* trigonal Mo3WS7Se (space group P3m1), Re incorporated on the Mo sublattice (Re_Mo) (site 3 of 3), 11.1% Re substitution: PBE (remark: doubtful) net μ_spin per cell 0.120 μ_B, highest spin magnetic moment among all atomic sites 0.074 μ_B
* InTe (space group P63/mmc), P substituting for Te, 1 in 16: PBE+D3(BJ) (remark: doubtful) substitutional energy 0.99 eV
* (11-20)-oriented trigonal NiLiO6I surface (space group P312), film thickness 7.5 Å: PBE WF 7.13 eV
* tetragonal Ca3BN3 (space group P4/mmm), neutral vacancy on the Ca sublattice (V_Ca) (6-fold site), 28-atom supercell: r2SCAN calculated energy separation between the highest filled and lowest empty states 0.000 eV
* monoclinic Al3GaPSb2As (space group Pm): PBE+D4 ΔHf -0.24 eV per atom
* YIn2N3 (space group Immm), (010) surface, 9.6 Å film: PBE+rVV10L ionization potential 4.09 eV
* ScB12 (space group Fm-3m), (001) surface, 7.4 Å film: r2SCAN+rVV10 WF 5.35 eV
* R8 Si (space group R-3), (10-10) surface, 8.9 Å film, hydrogen-capped: HSE06 CBM depth below vacuum 3.64 eV
* Al4SnSiO10 (space group Amm2): rigid-ion Morse (force field) (remark: doubtful: it relaxed to a cell whose proportions differ from the given one's by over 8%) θD from elastic constants 647.2 K
* (100)-oriented orthorhombic SnHfO4 surface (space group Cmmm), film thickness 6.7 Å: PBE ionization potential 7.71 eV
* (11-20)-oriented CuPt-type Ga0.5In0.5As surface, film thickness 4.2 Å: PBEsol ionization potential 5.21 eV
* orthorhombic ordered Ga0.8Al0.2Sb (space group Imm2): PET-OMat-S (machine-learned potential) lowest ω_opt(Γ) (< 0 if imaginary) 48.22 1/cm